cubic SrCu3Ge4O12 in Im-3, No. 204, on the lattice of SrCu3Sn4O12 by PBEsol → maximum local spin moment 0.567 Bohr magnetons
rhombohedral CsIrF6 in R-3m, No. 166 by MN15-L → maximum local spin moment 1.486 Bohr magnetons
rhombohedral CoIn2TiO6 in R3, No. 146, +2.25% biaxial strain in the (0001) plane, other dimensions held by HSE06 → maximum local spin moment 2.720 Bohr magnetons
tetragonal Au2Cu2O3 in I41/amd, No. 141 by HSE06 (remark: doubtful) → maximum local spin moment 0.703 Bohr magnetons
trigonal Mn2GeBr6 in P-31m, No. 162, P-31m order with 67% unlike pairs by HLE16 → maximum local spin moment 4.637 Bohr magnetons
trigonal RuAg2Cu3 in P3m1, No. 156, +2.4% biaxial strain in the (0001) plane by r2SCAN (remark: doubtful) → maximum local spin moment 1.084 Bohr magnetons
tetragonal Fr2CuCl5 in P4/mmm, No. 123, +1.5% biaxial strain in the (001) plane by r2SCAN (remark: doubtful: the k-mesh, or the interpolation on it, may be too coarse) → maximum local spin moment 0.542 Bohr magnetons
monoclinic HfZrVTe6 in Cm, No. 8, spins ferromagnetic by HSEsol → maximum local spin moment 1.975 Bohr magnetons